Computed values

r²SCAN+rVV10 predicts that tetragonal Ag₂HgGeTe₄ (space group I-42m) has a bulk modulus of 46 GPa.
HSE06 gives rhombohedral ScAl₃O₆ (space group R3) a volume of 9.2 Å³ per atom.
r²SCAN+rVV10 gives orthorhombic SmP₃O₉ (space group C222₁) a formation energy of -2.76 eV per atom.
HSE06 gives tetragonal KLiO (space group P4/nmm) a calculated least direct gap of 4.52 eV and a density of 2.60 g/cm³.
r2SCAN predicts that tetragonal Ba₇Hf₄Nb₂O₁₉ (space group I4/mmm) has a density of 7.59 g/cm³, an energy above competing phases of 5 meV/atom, a cohesive energy of 6.76 eV/atom and a states at Fermi level of 0.08 per eV per atom.
r2SCAN predicts that rhombohedral NbNi (space group R-3m) has a formation energy of -0.20 eV per atom. When NbNi (phase not stated) is measured, the formation enthalpy is -45.2 kJ/mol.
r2SCAN gives Hf3TiTa4Si9P3S4 (space group P4mm) a bulk modulus of 151 GPa.
r2SCAN gives orthorhombic ZnBeF₄ (space group Pnma) a calculated band gap of 5.98 eV.
r²SCAN+rVV10 gives Ba2Mg8Mn3Rh6Pd6 (space group R-3m) a calculated band gap of 0.00 eV.
HSE06 gives triclinic YIn₃₀MoSe₄₀S₈ (space group P1) a calculated band gap of 0.78 eV.
r²SCAN+rVV10 predicts that Th4Si3Bi (space group R-3m) has a bulk modulus of 89 GPa.
r2SCAN predicts that trigonal TlGa₁₁As₁₂ (space group P3m1) has a density of 5.55 g/cm³, an energy above competing phases of 19 meV/atom and a cohesive energy of 3.22 eV/atom.